Computed values

Calculations on V5TiC6 [C2/m] with r²SCAN yield a relative spread of the superconducting gap Δk across the Fermi surface in r2SCAN of 55 %, an intrinsic coherence length ξ0 of 19 nm, a clean-limit London penetration depth (r2SCAN) of 56 nm, a twice the first moment of the Eliashberg function α²F(ω) in r2SCAN of 1429 meV² and an ω_log (r2SCAN) of 30.2 meV.
Calculations on Sc2NF3 [R-3m] with r²SCAN yield a crystal density of 3.89 g/cm^3, a signed distance to the hull of all other phases (positive above) of 232 meV per atom and an atomization energy per atom of 5.91 eV atom⁻¹.
With GGA-PBEsol, we obtain for the (100) surface plane of Ga2ZnHf [P4/mmm] an E_surf of 1.53 J/m2.
Calculations on AgBe2AlTe4 [I-4] (bands: r2scan, direction: fastest, kelvin: 300, field: 100, length: 50) with Monte Carlo on r2SCAN's valleys yield an electron peak velocity v_peak of 0.87 10⁷ cm/s, a field E at which electron vd reaches 90% of v_max of 37 kV/cm, a relative decrease in electron velocity between the peak-velocity field and twice that field of 7 %, a drift velocity of electrons in an electric field of 100 kV/cm of 0.84 10⁷ cm/s, an average electron energy at 100 kV/cm of 0.145 eV and an average electron transit velocity for the first 50 nm traveled in a 100 kV/cm field of 0.93 10⁷ cm/s.
Calculations on CaSiTeO6 [P-31c] with r²SCAN yield a crystal density of 4.55 g/cm^3, a signed distance to the hull of all other phases (positive above) of 8 meV per atom and an atomization energy per atom of 5.20 eV atom⁻¹.
With r²SCAN, we obtain for SnNbZr [I4/mmm] a volume of 21.2 Å³ per atom.
With r2SCAN+rVV10, we obtain for InNaTe2 [I-42d] a magnetization M of 0.00 μB per atom.
With r²SCAN, we obtain for Pt2MnSc [P4/mmm] a highest magnetic moment on any atom of 4.01 Bohr magnetons, a μ_0M_s of 0.00 T, an absolute DOS spin polarization at EF of 0.00 % and an E(lowest non-FM order) − E(FM) of -91 meV per magnetic atom.
Measurements on MgS (rock salt, Fm-3m) find an electronic permittivity of 5.1. With HSE06 with independent particles, we obtain for NiAs-type MgS [P63/mmc] (wavelength: 193) a HSE06 absorption coefficient at 193 nm of 64.87 per μm, an ion-clamped IPA dielectric constant computed on HSE06 bands of 4.92 and an Abbe number from the HSE06 band structure of 25.8.
Calculations on NiCoO2 [P21/m] with r²SCAN yield a compression modulus of 197 GPa.
With the bands' velocities (r2SCAN, with PBEsol's spin-orbit correction), we obtain for Ta3Os [P4/mmm] (spin-orbit: if heavy) an unscreened plasma frequency (r2SCAN, spin-orbit corrected where applicable) of 5.35 eV.
Calculations on Rh3GaO6 [Pc] with r²SCAN yield a magnetization M of 0.00 μB per atom.
With a learned potential, on a structure that the potential relaxed and DFT didn't, we obtain for SrAs [P41212] a volume of the MLFF-optimized structure without DFT optimization of 31.69 Å³ per atom, an energy of formation ΔEf from a machine-learned interatomic potential at the geometry optimized with that potential rather than DFT of -1.152 eV atom⁻¹ and a MLP-predicted formation energy with respect to competing phases for a structure relaxed by the MLP only, without DFT of 101 meV per atom.
With r²SCAN, we obtain for T2-MgAl2C2 [P-3m1] a compression modulus of 143 GPa.
With r²SCAN, we obtain for MgMoO4 [P-1] a compression modulus of 15 GPa.
With r2SCAN+U, we obtain for V3FeCa4O12 [P-1] a highest magnetic moment on any atom of 3.92 Bohr magnetons, a μ_0M_s of 0.00 T and an E(lowest non-FM order) − E(FM) of -10.4 meV per magnetic atom.